With HSE06, we obtain for orthorhombic PtSnSe in Pca2$_1$, orthorhombic a magnetic moment of 0.0 μB/atom.
With HSE06, we obtain for rhombohedral Sr$_3$SnSeS$_3$ in R3m, rhombohedral a magnetic moment of 0.0 μB/atom.
Calculations on Si3H2S in P21/m with HSE06+D3 yield a magnetic moment of 0.0 μB/atom.
With PBE, we obtain for tetragonal AcTc$_2$Si$_2$ in I4/mmm, tetragonal a magnetic moment of 0.0 μB/atom.
Calculations on monoclinic In$_2$Sn$_{17}$ in C2, monoclinic with r²SCAN+rVV10 yield a magnetic moment of 0.0 μB/atom.
Calculations on HfTiGaC in P-3m1 with r2SCAN yield a magnetic moment of 0.0 μB/atom.
Calculations on orthorhombic BaSrTiSnO$_6$ in Pmm2, orthorhombic with r²SCAN+rVV10 yield a magnetic moment of 0.0 μB/atom.
Calculations on NiSi4 in P-3m1 with r2SCAN yield a magnetic moment of 0.0 μB/atom.
With r2SCAN, we obtain for hexagonal Na$_3$HTe in P6$_3$/mmc, hexagonal a magnetic moment of 0.0 μB/atom.
With r2SCAN, we obtain for cubic LiVIrIn in F$\bar{4}$3m, cubic a magnetic moment of 0.0 μB/atom.
With r²SCAN+D4, we obtain for trigonal copper(I) iodide (CuI) in P$\bar{3}$m1, trigonal a magnetic moment of 0.0 μB/atom.
With r2SCAN, we obtain for tetragonal KNb$_3$O$_7$ in I$\bar{4}$m2, tetragonal a magnetic moment of 0.0 μB/atom.